Calculated properties

Task: estimate the rev-vdW-DF2 result for CH3C(C)C(CH)CH3* dissociation into CH3C(C)CCH3* and CH* on Ru(0001).
Answer: transition-state C–C bond length for the bond being broken 1.94 Å, TS imaginary mode frequency with a frozen slab (absolute value) 355 cm-1, Bader charge on the adsorbate in the transition state (net) -0.96 e and zero-point energy contribution to the forward activation barrier -0.05 eV

Q: What does rev-vdW-DF2 give for the decomposition of *CCHCHCCHC to *CHCCHCHC and *C on N-modified Rh(111) (N adatom coverage 4.0 nm⁻²) (1.01 nm² cell) (remark: the layer rearranges into a higher form than its reference, and a lower one may exist)?
A: The transition-state C–C bond length for the bond being broken is 2.22 Å, the TS imaginary mode frequency with a frozen slab (absolute value) is 224 cm-1, the Bader charge on the adsorbate in the transition state (net) is -0.61 e and the zero-point energy contribution to the forward activation barrier is -0.06 eV.

Task: estimate the rev-vdW-DF2 result for the elementary step CHC* + * → CH* + C* on Ir(111).
Answer: transition-state C–C bond length for the bond being broken 2.29 Å, TS imaginary mode frequency with a frozen slab (absolute value) 171 cm-1, Bader charge on the adsorbate in the transition state (net) -0.63 e and zero-point energy contribution to the forward activation barrier -0.03 eV

Q: What does rev-vdW-DF2 give for CH3C(O)2CC(CH2)O* dissociation into CH3C(O)O* and CH2C(C)O* on Mo(111)?
A: The transition-state C–C bond length for the bond being broken is 2.03 Å, the TS imaginary mode frequency with a frozen slab (absolute value) is 373 cm-1, the Bader charge on the adsorbate in the transition state (net) is -2.53 e and the zero-point energy contribution to the forward activation barrier is -0.05 eV.